Computed values

rev-vdW-DF2 run on Si2GeO6 (C2, #5), biaxially strained by +0.8% in the (001) plane (remark: doubtful) finished: harmonic average of the effective mass of holes over crystal directions = 3.271 mₑ
PBE run on BaZrS3 (P63/mmc) finished: V/N = 25.9 Å3/atom